Calculated properties

compound  space group  functional  remark  energy relative to the P41 structure [meV/atom]
orthorhombic Te (tellurium)  P212121  vdW-DF3-opt1  doubtful: it includes the strain energy of another functional's geometry  -25.60